Calculated properties

| Crystal | Space group | System | Theory | LDA decomposition energy (compound minus competing-phase mixture) [meV atom⁻¹] |
|---|---|---|---|---|
| Hf$_{3}$ScN$_{4}$ | Pm$\bar{3}$m, No. 221 | compare: mixture | LDA against the same mixture relaxed again | -6 |
| Ni3InGe2 | P6/mmm | compare: mixture | LDA against the same mixture relaxed again | -5 |
| Y4Ga2O9 | P21/c | compare: mixture | LDA against the same mixture relaxed again | 44 |
| scandium digermanide | Cmcm, No. 63 | compare: mixture | LDA against the same mixture relaxed again | -51 |